Computed values

tetragonal Ti$_{4}$VRh$_{3}$ (space group I4/mmm), (001) surface plane, terminated by a half-occupied layer of Rh over 2 Ti | DFT (r2SCAN) | outward relaxation of surface Rh atoms relative to the slab center -0.29 angstrom
Cu2Al2TeSe3 (space group C2), Co on Cu's site | DD-RSH-CAM | (+/0) defect level above the top of the valence band 2.21 eV | (+/0) defect level below the bottom of the conduction band 0.49 eV
MnAl$_{1-x}$Ga$_{x}$ (x = 0.25) (space group P4/mmm), random-alloy phase | DFT (r2SCAN) | mixing energy -1.2 meV/atom | interaction parameter Ω -0.013 eV per shared site | spin magnetisation per atom 0.00 μB per atom | mass density 5.51 g/cm^3 | volume in excess of the Vegard's law prediction 0.0 %
rock-salt SrTe (space group Fm-3m), Sb on Te's site | hybrid DFT (HSE06) | (+/0) defect level above the top of the valence band 0.21 eV | (+/0) defect level below the bottom of the conduction band 2.24 eV | (0/-) defect level above the top of the valence band 0.88 eV | (0/-) defect level below the bottom of the conduction band 1.56 eV
orthorhombic cesium tetrathioarsenate (space group Pnma), Ho incorporated on the Cs sublattice, position 8d, fractional coordinates 0.04, 0.54, 0.3, growth limit with the lowest E$_{form}$ for this defect | r²SCAN+rVV10 with HSE06 band edges (remark: further charges may be stable) | E$_{form}$ at the VBM (q = +2) -1.40 eV | E$_{form}$ at the VBM (q = +1) 0.34 eV | E$_{form}$ at the VBM (q = 0) 2.29 eV
tetragonal CdBeTe$_{2}$ (space group I$\bar{4}$2d), Be interstitial | DD-RSH-CAM (remark: further charges may be stable) | (2+/0) defect level above the top of the valence band 1.68 eV | (2+/0) defect level below the bottom of the conduction band 1.33 eV | (0/-) defect level above the top of the valence band 2.44 eV | (0/-) defect level below the bottom of the conduction band 0.57 eV | (-/2-) defect level above the top of the valence band 2.73 eV | (-/2-) defect level below the bottom of the conduction band 0.28 eV
hexagonal LaAuIn (space group P$\bar{6}$2m), (11$\bar{2}$1) surface plane, terminated by a half-occupied layer of AuIn over La and, on the other side, terminated by a half-occupied layer of AuIn over 2 Au | DFT (r2SCAN) | averaged surface energy E$_{surf}$ 1.00 J m-2 | mean surface stress (f$_{xx}$ + f$_{yy}$)/2 (tension positive) 0.9 N/m
c-boron nitride, defect pair of a H interstitial and a H interstitial | DFT (r2SCAN) | (2+/0) defect level above the top of the valence band 1.38 eV